Computed values

We ran scalar-relativistic Hartree-Fock on an isolated neutral Ni–Ta atom pair (state: lowest found, energy reference: free atoms) (remark: not checked against measurements; lacks spin-orbit coupling, which matters here) and found that its interatomic potential energy U(r) at r = 1.6 Å is 10.91 eV, its interatomic potential energy U(r) at r = 1.8 Å is 6.021 eV and its interatomic potential energy U(r) at r = 2 Å is 2.985 eV.
When an isolated neutral La–Pt atom pair (state: lowest found, energy reference: free atoms) is calculated with scalar-relativistic PBE0 (remark: not checked against measurements; lacks spin-orbit coupling, which matters here), the interatomic potential energy U(r) at r = 1.2 Å is 124.1 eV, the interatomic potential energy U(r) at r = 1.3 Å is 75.78 eV, the interatomic potential energy U(r) at r = 1.4 Å is 45.47 eV, the interatomic potential energy U(r) at r = 1.5 Å is 26.23 eV, the interatomic potential energy U(r) at r = 1.6 Å is 13.86 eV and the interatomic potential energy U(r) at r = 1.8 Å is 0.954 eV.
When an isolated neutral H–Lu atom pair (state: lowest found, energy reference: free atoms) is calculated with scalar-relativistic ωB97M-V (remark: not checked against measurements), the interatomic potential energy U(r) at r = 1.3 Å is 0.082 eV, the interatomic potential energy U(r) at r = 1.4 Å is -1.245 eV and the interatomic potential energy U(r) at r = 1.5 Å is -2.142 eV.
When a neutral V atom interacting with a second neutral V atom in vacuum (state: lowest found, energy reference: free atoms) is calculated with scalar-relativistic MP2 (remark: not checked against measurements; far from CCSD(T), as second order isn't enough), the interatomic potential energy U(r) at r = 1 Å is 45.69 eV, the interatomic potential energy U(r) at r = 1.1 Å is 21.95 eV, the interatomic potential energy U(r) at r = 1.2 Å is 6.907 eV, the interatomic potential energy U(r) at r = 1.3 Å is -1.067 eV, the interatomic potential energy U(r) at r = 1.4 Å is -7.297 eV and the interatomic potential energy U(r) at r = 1.5 Å is -12.00 eV.